Calculated properties

(-111)-oriented monoclinic HfO2 with a hydroxylated surface holding 2.3 terminal OH, 2.3 bridged OH and 2.3 H2O per square nanometre, surface Hf atom (bonded to 6 O, and to O of the adsorbate; 1.9 Å below the adsorbate-free surface's top heavy atom) beside reacted hexafluoroacetylacetone (enol) (split into C5HF6O2 (on Hf) and H (on O)), θ = 0.76 nm⁻² by r2SCAN ΔSCF on r2SCAN+rVV10 geometries (remark: its lab check passed, but had no case like this; its calibration, in a metal, may not carry over; other products may be lower; less sure for a transition metal in a compound) => binding energy E_b of the hafnium 4f7/2 level with respect to the vacuum level of the surface without adsorbates (calibrated to one measured line) 21.34 eV